Computed values

DFT (r2SCAN) gives rhodium vanadium oxide (RhVO4) (Cmmm) an electrons per atom (filled shells, Rh 4d) of 7.1, a band centre from the Fermi level (filled shells, Rh 4d) of -3.17 eV, an electrons per atom (filled shells, V 3d) of 2.9, a band centre from the Fermi level (filled shells, V 3d) of -4.27 eV, an electrons per atom (filled shells, O 2p) of 4.8 and a band centre from the Fermi level (filled shells, O 2p) of -4.54 eV.
DFT (r2SCAN) predicts that intermetallic NpNi4Hg (F-43m) has an electrons per atom (filled shells, Np 6d) of 3.4, a band centre from the Fermi level (filled shells, Np 6d) of -3.28 eV, an electrons per atom (filled shells, Np 5f) of 4.0, a band centre from the Fermi level (filled shells, Np 5f) of -1.33 eV, an electrons per atom (filled shells, Ni 3d) of 8.9 and a band centre from the Fermi level (filled shells, Ni 3d) of -1.88 eV.
DFT (r2SCAN) gives Ag9Ge2O11N (P1) an electrons per atom (filled shells, N 2p) of 1.8, a band centre from the valence band top (filled shells, N 2p) of -9.07 eV, an electrons per atom (filled shells, O 2p) of 4.9 and a band centre from the valence band top (filled shells, O 2p) of -3.77 eV.
DFT (r2SCAN) predicts that SrY4Si3O13 (P63) has an electrons per atom (filled shells, Y 4d) of 1.1, a band centre from the valence band top (filled shells, Y 4d) of -2.82 eV, an electrons per atom (filled shells, Si 3p) of 0.9, a band centre from the valence band top (filled shells, Si 3p) of -4.18 eV, an electrons per atom (filled shells, O 2p) of 5.1 and a band centre from the valence band top (filled shells, O 2p) of -2.45 eV.
DFT (r2SCAN) predicts that intermetallic MgCr2Pt9 (P4/mmm) has an electrons per atom (filled shells, Cr 3d) of 4.9, a band centre from the Fermi level (filled shells, Cr 3d) of -2.07 eV, an electrons per atom (filled shells, Pt 5d) of 9.0 and a band centre from the Fermi level (filled shells, Pt 5d) of -3.56 eV.
r2SCAN+rVV10 gives C9H15NO7S (P1) an electrons per atom (filled shells, N 2p) of 4.3, a band centre from the valence band top (filled shells, N 2p) of -5.14 eV, an electrons per atom (filled shells, S 3p) of 1.3 and a band centre from the valence band top (filled shells, S 3p) of -7.26 eV.
r2SCAN+rVV10 predicts that CsBrCl (I4/mmm) has an electrons per atom (filled shells, Cs 5p) of 6.0, a band centre from the valence band top (filled shells, Cs 5p) of -6.19 eV, an electrons per atom (filled shells, Br 4p) of 5.1, a band centre from the valence band top (filled shells, Br 4p) of -1.79 eV, an electrons per atom (filled shells, Cl 3p) of 5.7 and a band centre from the valence band top (filled shells, Cl 3p) of -0.74 eV.
DFT (r2SCAN) gives bismuth platinum aluminum oxide (BiPtAlO6) (P-31c) an electrons per atom (filled shells, Al 3p) of 0.6, a band centre from the Fermi level (filled shells, Al 3p) of -4.81 eV, an electrons per atom (filled shells, O 2p) of 5.0 and a band centre from the Fermi level (filled shells, O 2p) of -3.63 eV.
r2SCAN+rVV10 gives barium zinc tin selenide (BaZnSn2Se6) (C2/c) an electrons per atom (filled shells, Sn 5p) of 2.0, an electrons per atom (filled shells, Se 4p) of 4.7 and a band centre from the valence band top (filled shells, Se 4p) of -2.18 eV.
DFT (r2SCAN) gives lanthanum nickel rhodium carbide (La8NiRh2C) (P2/m) an electrons per atom (filled shells, La 5d) of 2.1, a band centre from the Fermi level (filled shells, La 5d) of -1.69 eV, an electrons per atom (filled shells, La 4f) of 0.2, a band centre from the Fermi level (filled shells, La 4f) of -1.79 eV, an electrons per atom (filled shells, Ni 3d) of 8.8 and a band centre from the Fermi level (filled shells, Ni 3d) of -2.30 eV.
DFT (r2SCAN) gives intermetallic CaPtAgAl5 (Imm2) an electrons per atom (filled shells, Pt 5d) of 9.1, a band centre from the Fermi level (filled shells, Pt 5d) of -4.48 eV, an electrons per atom (filled shells, Ag 4d) of 9.7, a band centre from the Fermi level (filled shells, Ag 4d) of -6.32 eV, an electrons per atom (filled shells, Al 3p) of 2.3 and a band centre from the Fermi level (filled shells, Al 3p) of -3.67 eV.
DFT (r2SCAN) gives platinum silver antimonide (Pt12AgSb3) (P4/mmm) an electrons per atom (filled shells, Pt 5d) of 9.1, a band centre from the Fermi level (filled shells, Pt 5d) of -3.45 eV, an electrons per atom (filled shells, Ag 4d) of 9.8, a band centre from the Fermi level (filled shells, Ag 4d) of -4.37 eV, an electrons per atom (filled shells, Sb 5s) of 1.7 and a band centre from the Fermi level (filled shells, Sb 5s) of -10.46 eV.
DFT (r2SCAN) gives Ti3Nb2Ge3 (P63/mcm) an electrons per atom (filled shells, Ti 3d) of 2.9, a band centre from the Fermi level (filled shells, Ti 3d) of -1.72 eV, an electrons per atom (filled shells, Nb 4d) of 4.4, a band centre from the Fermi level (filled shells, Nb 4d) of -2.57 eV, an electrons per atom (filled shells, Ge 4s) of 1.3 and a band centre from the Fermi level (filled shells, Ge 4s) of -9.44 eV.
DFT (r2SCAN) predicts that Au5Si (Cm) has an electrons per atom (filled shells, Au 5d) of 9.7, a band centre from the Fermi level (filled shells, Au 5d) of -4.66 eV, an electrons per atom (filled shells, Si 3p) of 3.0 and a band centre from the Fermi level (filled shells, Si 3p) of -4.94 eV.
r2SCAN+rVV10 predicts that C18H18ClN3O4 (P1) has an electrons per atom (filled shells, C 2p) of 2.7, a band centre from the valence band top (filled shells, C 2p) of -4.82 eV, an electrons per atom (filled shells, H 1s) of 0.7, a band centre from the valence band top (filled shells, H 1s) of -5.76 eV, an electrons per atom (filled shells, O 2p) of 4.6 and a band centre from the valence band top (filled shells, O 2p) of -3.51 eV.
r2SCAN+rVV10 gives tetragonal NH4I an electrons per atom (filled shells, N 2p) of 4.2, a band centre from the valence band top (filled shells, N 2p) of -8.58 eV, an electrons per atom (filled shells, H 1s) of 0.5, a band centre from the valence band top (filled shells, H 1s) of -8.58 eV, an electrons per atom (filled shells, I 5p) of 5.7 and a band centre from the valence band top (filled shells, I 5p) of -0.93 eV.
DFT (r2SCAN) predicts that PbSrBr2F2 (P4mm) has an electrons per atom (filled shells, Pb 6s) of 1.9, a band centre from the valence band top (filled shells, Pb 6s) of -5.69 eV, an electrons per atom (filled shells, Pb 6p) of 0.9, a band centre from the valence band top (filled shells, Pb 6p) of -2.91 eV, an electrons per atom (filled shells, Br 4p) of 5.6 and a band centre from the valence band top (filled shells, Br 4p) of -1.01 eV.
DFT (r2SCAN) predicts that intermetallic CaLa3Pt3 (R-3) has an electrons per atom (filled shells, La 5d) of 2.1, a band centre from the Fermi level (filled shells, La 5d) of -2.43 eV, an electrons per atom (filled shells, La 4f) of 0.2, a band centre from the Fermi level (filled shells, La 4f) of -2.66 eV, an electrons per atom (filled shells, Pt 5d) of 9.0 and a band centre from the Fermi level (filled shells, Pt 5d) of -3.48 eV.
DFT (r2SCAN) gives intermetallic ScHfCo2Al4 (Amm2) an electrons per atom (filled shells, Al 3p) of 2.4 and a band centre from the Fermi level (filled shells, Al 3p) of -3.13 eV.
DFT (r2SCAN) predicts that intermetallic Ru5Al4Sn (P4/mmm) has an electrons per atom (filled shells, Ru 4d) of 7.6, a band centre from the Fermi level (filled shells, Ru 4d) of -2.12 eV, an electrons per atom (filled shells, Al 3p) of 2.0, a band centre from the Fermi level (filled shells, Al 3p) of -3.68 eV, an electrons per atom (filled shells, Sn 5s) of 1.1 and a band centre from the Fermi level (filled shells, Sn 5s) of -9.00 eV.
DFT (r2SCAN) predicts that Sc4GeSiC2 (P-6m2) has an electrons per atom (filled shells, Sc 3d) of 1.7, an electrons per atom (filled shells, Ge 4s) of 1.6, a band centre from the Fermi level (filled shells, Ge 4s) of -7.94 eV, an electrons per atom (filled shells, Ge 4p) of 2.9, a band centre from the Fermi level (filled shells, Ge 4p) of -1.99 eV and an electrons per atom (filled shells, Si 3p) of 3.0.
r2SCAN+rVV10 gives lead lanthanum iodide (PbLa3I3) (I4_132) an electrons per atom (filled shells, La 4f) of 0.1, a band centre from the Fermi level (filled shells, La 4f) of -2.24 eV, an electrons per atom (filled shells, I 5p) of 5.2 and a band centre from the Fermi level (filled shells, I 5p) of -5.00 eV.
DFT (r2SCAN) gives Sc4SiPTe2 (P2/m) an electrons per atom (filled shells, Sc 3d) of 1.8, a band centre from the Fermi level (filled shells, Sc 3d) of -2.70 eV, an electrons per atom (filled shells, Si 3p) of 3.4, a band centre from the Fermi level (filled shells, Si 3p) of -2.05 eV, an electrons per atom (filled shells, P 3p) of 4.1 and a band centre from the Fermi level (filled shells, P 3p) of -3.33 eV.
DFT (r2SCAN) predicts that silver gallium molybdenum oxide (AgGaMo2O8) (P-3m1) has an electrons per atom (filled shells, Mo 4d) of 3.4, a band centre from the valence band top (filled shells, Mo 4d) of -4.42 eV, an electrons per atom (filled shells, O 2p) of 4.8 and a band centre from the valence band top (filled shells, O 2p) of -2.83 eV.